{"formula": "CdF2H3N", "sg": "R3m", "case": "(11-20)-oriented surface", "xc": "r2SCAN", "specific surface energy [J/m^2]": 0.28}
{"formula": "In7Lu27N35Zr", "sg": "R3", "case": "(10-14)-oriented surface", "xc": "r2SCAN", "specific surface energy [J/m^2]": 1.76}
{"formula": "GaRu3Sc2", "sg": "Cmmm", "case": "(010)-oriented surface", "xc": "r2SCAN", "specific surface energy [J/m^2]": 1.90}
{"formula": "ScNi3", "sg": "R-3m", "case": "(10-11) surface", "xc": "r2SCAN", "specific surface energy [J/m^2]": 2.15}
{"formula": "F21H16In2KMgN4Zn6", "sg": "P1", "case": "(111)-oriented surface", "xc": "r2SCAN", "specific surface energy [J/m^2]": 0.43}
{"formula": "Hg2CdZnS4", "sg": "Cm", "case": "(10-1) surface", "xc": "r2SCAN", "specific surface energy [J/m^2]": 0.36}
{"formula": "SrNdCu4", "sg": "C2/m", "case": "(001) surface", "xc": "r2SCAN", "specific surface energy [J/m^2]": 0.71}
{"formula": "AgBa2F2Hg2RbS2Se2", "sg": "C2/m", "case": "(010)-oriented surface", "xc": "r2SCAN", "specific surface energy [J/m^2]": 0.22}